DFT results

RPBE predicts that Sb substituting for Si at the coincidence interface of tetragonal MoSi2(110) with β-Si3N4(0001) (one solute atom per 0.53 nm², matched at 3:1 surface cells, rotated by 29.9°, Si3N4 strained by 3.1% and 2.8%) (remark: not checked against measurements; an idealized interface, with no sites tried inside the Si3N4) has a segregation energy at the most stable site, relative to a substitutional site in bulk MoSi₂ (negative = favorable segregation) of -1.46 eV.
HSE06 on r2SCAN+rVV10 geometries gives tetragonal ZrO₂ (P42/nmc) (clamped to the polar phase's (111) plane at -2% biaxial strain, in its own lowest orientation) (remark: the same calculation in r2SCAN+rVV10 missed its lab check) a relative energy (polar Pca2_1 film = 0) of 11.9 meV per formula unit.
ωB97M-V//ωB97X-D3(BJ) predicts that the gas-phase dissociation tBuSH → StBu + H (parent molecule: tert-butanethiol) (remark: not checked against measurements) has a 0 K bond dissociation energy of 3.73 eV.
HSE06 ΔSCF gives an O atom (bonded to 2 Ga at 1.83 to 1.84 Å and 1 In at 2.25 Å; 2.9 Å from the defect's centre; 5.0 Å into the amorphous InGa3Zn2O8 from the interface) at an O vacancy (charge 0; 2.5 Å into the amorphous InGa3Zn2O8 from the interface) in a stack of amorphous HfO2 on amorphous InGa3Zn2O8 (remark: atoms' shifts narrowly missed their lab check; one small model of the interface) a ΔE_B(O 1s) relative to the same atom in the defect-free system of 0.10 eV.
ωB97M-V/SMD//B3LYP-D4 gives the third transition state in the aqueous cleavage of the Si-N bond of Si(NHSiH3)3-NH2 (a cluster model of silicon nitride) by HO2⁻ (keeping its O-O bond) (3 further explicit waters, etchant at 1 mol/L, associative path; at this point: Si-O forms) a Wiberg bond order (WBO) of the silicon–nitrogen bond to the leaving group of 0.40, a q_IAO(central Si) of 1.69 e, an IAO charge on the leaving N of -0.74 e and a Wiberg index for the partially formed Si-O bond of 0.14.
LC-ωPBE-D3(BJ)/SMD//B3LYP-D4 predicts that the aqueous cleavage of the Si-Cl bond of Si(SiH3)3-Cl (a cluster model of silicon after a halogen's etch) by HO2⁻ (keeping its O-O bond) (3 further explicit waters, etchant at 1 mol/L, associative path) (remark: this method missed its lab check) has a Gibbs energy change ΔG for forming the prereaction complex from the separated reactants at 25 °C of 40.5 kJ/mol, a Gibbs free energy of the intermediate (adduct) relative to the separated reactants at 25 °C of 15.3 kJ/mol, a G_rel of transition state 2 (H transfer and Si–Cl bond rupture, 25 °C, zero at the isolated reactants) of 26.4 kJ/mol and a G_rel of the product complex (25 °C, reference: infinitely separated reactants) of -49.5 kJ/mol.
DFT-PBEsol gives the SnO₂ (rutile) (401)[010] STGB (remark: not checked against measurements; a lower structure may exist; the cut leaves faces that lie above the crystal's plain ones) a work of separation (W_sep) of 2.01 J/m2.
PBE0-D3(BJ)/SMD//B3LYP-D4 with no outer waters gives the aqueous conversion of [Fe(C4H5NO4)(H2O)3]⁺ (octahedral, sextet, ligand bound by 1 amine N and 2 carboxyl O) to [Fe(C4H6NO4)(OH)(H2O)2]⁺ (octahedral, sextet, ligand bound by 1 amine N and 2 carboxyl O, protonated at carboxyl O) (balanced by liquid water; ligand, in any protonation state: L-aspartate) (remark: not checked against measurements) a standard Gibbs free energy change at 25 °C of 13.5 kJ/mol.
B2GP-PLYP-D3(BJ)//ωB97X-D3(BJ) gives the gas-phase dissociative ionization e⁻ + Rh(hfac)(C2H4)2 → Rh(hfac)(C2H4) + C2H4⁺ + 2 e⁻ (hfac: hexafluoroacetylacetonato) (remark: not checked against measurements) a thermodynamic threshold energy at 0 K of 12.29 eV.
DFT-r2SCAN predicts that an O atom (bonded to 3 In and 1 Zn; 3.20 Å from the defect) at an O vacancy holding two H (charge +2; as one H on metal and a hydroxyl; the missing O was bonded to 4 In and 1 Zn; nearest metals Zn at 2.0 Å, In at 2.3 Å, In at 2.6 Å, In at 2.7 Å and In at 2.8 Å) in amorphous ternary oxide containing indium and zinc in a mole ratio of 5 to 1 (remark: such values missed their lab check; a learned potential made the glass) has a ¹⁷O NMR quadrupolar coupling parameter C_Q of -3.04 MHz and an asymmetry parameter η of the electric field gradient tensor of 0.67.
rev-vdW-DF2 gives the dissociation of SiCl₃N(C(CH₃)(NCH(CH₃)₂))(CH(CH₃)₂)* into SiCl₂N(C(CH₃)(NCH(CH₃)₂))(CH(CH₃)₂)* and Cl* on the Si-terminated NiSi₂(111) surface (remark: not checked against measurements; a lower, chelated state may have been missed) an energy change of the surface reaction, each species adsorbed on its own of -1.14 eV.
CCSD(T)//ωB97X-D3(BJ) predicts that the gas-phase DEA reaction IrO₂F₂ + e⁻ → IrO₂F + F⁻ (remark: not checked against measurements; some of this molecule's thresholds have a large triples correction) has a thermodynamic threshold energy at 0 K of -1.47 eV.